First-principles data

## ordered NiGe0.5Si0.5 (space group Pmc2_1, No. 26), -0.5% [010] uniaxial strain
DFT (PBE) results
DOS within ~0.2 eV of EF: 0.299 states/eV per atom
ΔE vs. the undeformed cell: 0.095 meV/atom
applied uniaxial stress (σ > 0 for tension): -0.611 GPa